First-principles data

formula; symmetry; system; method; remark; result
beta-gallium(III) oxide; -; tellurium dopant on an oxygen site, on the O site with 3 Ga neighbours at a mean 1.91 Å, net spin 1 μB at charge +1 and 0 μB at charge 0; HISS; "one charge is never the lowest (negative U); such values missed their lab check"; "relaxation energy (charge +1, from the geometry of charge 0) 1.04 eV; Huang Rhys factor (charge +1, from the geometry of charge 0) 38; effective phonon energy (charge +1, along the +1/0 configuration coordinate) 22 meV; relaxation energy (charge 0, from the geometry of charge +1) 1.12 eV; Huang Rhys factor (charge 0, from the geometry of charge +1) 39; effective phonon energy (charge 0, along the +1/0 configuration coordinate) 23 meV"
InGaZnO4 in the amorphous phase; -; "Zn atom (neighbours O at 2.00, 2.01, 2.03, 2.03 and 2.17 Å; nearest metal In at 3.04 Å; 2.41 Å from the defect) at interstitial H (charge +1; as a hydroxyl; nearest metals Zn at 2.3 Å, Zn at 2.4 Å, Zn at 2.5 Å, In at 2.5 Å and In at 2.7 Å)"; r2SCAN ΔSCF; "not checked against measurements; a learned potential made the glass; without the cell's charged background, about 0.2 eV higher per unit of positive charge"; core-level Zn 2p binding-energy shift (relative to its element's mean in the defect-free film) -0.20 eV
Mo_5 cluster on the clean RuO2(110) surface; -; lowest form found, unreacted with the surface; r2SCAN+rVV10; "this method missed its lab check; a larger cell may hold a lower, longer shape; rests on an intact structure that is metastable against reacting with the surface; the slab's magnetism may be an artefact"; "binding energy per atom against isolated adatoms (positive if bound) 1.01 eV; energy to detach one atom as an isolated adatom 1.71 eV; energy per atom relative to the bulk metal 0.69 eV; binding energy per atom against free atoms (positive if bound) 5.30 eV"
nickel carbide; No. 167; -; r2SCAN+rVV10//rev-vdW-DF2; not checked against measurements; "harmonic free energy of formation at 200 °C 0.048 eV/atom; harmonic free energy of formation at 300 °C 0.045 eV/atom; harmonic free energy of formation at 400 °C 0.042 eV/atom"
plasma-free, thermal ALD of NiSi2 on its own Si-terminated (111) face, dosing nickelocene before SiH2Cl2; -; doses: 10 Pa for 2 s then 100 Pa for 10 s, with 5 s purges; a mean-field microkinetic model on rev-vdW-DF2 (worse than guessing on published processes); "this model missed its lab check; growth from the precursor alone may be false; the model has no sink for the precursor's carbon, so any that stays limits growth; some by-products' volatility is assumed; saturation is unsure, as dense layers rebuild the surface; no growth of NiSi2, with solid SiC favoured; that may be false, as this functional puts deposition too far uphill"; "net Ni growth per cycle (200 °C) 0.00 atoms/nm²; net Si growth per cycle (200 °C) 0.00 atoms/nm²"
gaseous WFCl⁻; -; quartet, anion of: chlorofluorotungsten; PBE0-D3(BJ)//ωB97X-D3(BJ); "the doublet is spin-contaminated, so the true gap may differ much; a ground state's spin is unsure"; electronic energy of the doublet relative to the quartet 0.44 eV
bare wurtzite ZnO(10-10); -; reaction ZnCl2(CO)* + 2 H* (on O) → Zn vacancy holding 2 H + ZnCl2(CO)(g) at a top Zn atom (originally bonded to 3 O), 1.34 nm² cell; RPBE//r2SCAN+rVV10; "not checked against measurements; a state may be metastable"; desorption energy of the etch product 1.60 eV
gaseous TaCl5(thf); -; name: pentachloro(tetrahydrofuran)tantalum; ωB97M-V//ωB97X-D3(BJ); -; "change in the cation's energy on relaxing from the neutral's geometry -0.99 eV; change in the anion's energy on relaxing from the neutral's geometry -0.30 eV"
CoZn13 intermetallic; No. 12; r2SCAN structure, axes c < b < a; HSE06 + Boltzmann transport with a constant relaxation time; the same calculation in r2SCAN missed its lab check on Hall coefficients for a constant mean free path; ordinary weak-field Hall coefficient at 295 K (negative if electron-like) (averaged over directions) 2.56 ×10⁻¹⁰ m³/C
a-Ga-Zn-O (cation ratio Ga:Zn = 1:1); -; "Ga atom (bonded to 4 O; 3.63 Å from the defect) at interstitial H (charge -1; as a hydroxyl; nearest metals Ga at 2.4 Å, Zn at 2.4 Å, Zn at 2.7 Å, Zn at 3.1 Å and Zn at 3.2 Å)"; r2SCAN; "not checked against measurements; a learned potential made the glass; metals trap two of the electrons, and in HSE06 such forms are almost never as stable as charge +1; includes a lasting rearrangement of the glass; without the cell's charged background, about 0.2 eV higher per unit of positive charge; with the core hole its sign may differ"; "initial-state Ga 1s binding-energy shift (relative to its element's mean in the defect-free film) -0.14 eV; initial-state Ga 1s binding-energy shift (relative to the same atom without the defect) -0.23 eV"
2×1-reconstructed clean Ge(001); -; neutral Al atom on Ge's site, 1.28 nm² cell; rev-vdW-DF2//r2SCAN+rVV10; "r2SCAN+rVV10 missed its lab check; may include the trapping of the dopant's carrier"; segregation energy from the ninth atomic layer to the sixth atomic layer (negative if favourable) -0.01 eV
diffusion of the Ni self-interstitial along the coincidence interface of Si-terminated NiSi2(111) with Si-terminated 3C-SiC(111); -; matched at 9:13 surface cells, rotated by 13.9°, SiC strained by 2.9% and 2.9%; RPBE; "the same calculation in r2SCAN missed its lab check; an idealized interface; the defect's lowest form includes an antisite, and might come apart"; "migration barrier (along [-101]) 2.09 eV; migration barrier (along [1-21]) 2.09 eV"